monoclinic silicon(IV) oxide (C2/m, monoclinic), carbon on the oxygen site ($\mathrm{C_{O}}$) (site 8 of 8), 1 out of 24
functional: PBEsol
net μ$_{spin}$ per cell: 2 μB
highest spin moment of any atom: 0.991 μB

kesterite copper zinc tin selenide (I$\bar{4}$, tetragonal), arsenic on the tin site ($\mathrm{As_{Sn}}$), 1 out of 5
functional: LDA
remark: doubtful
net μ$_{spin}$ per cell: 0.000 μB
highest spin moment of any atom: 0.000 μB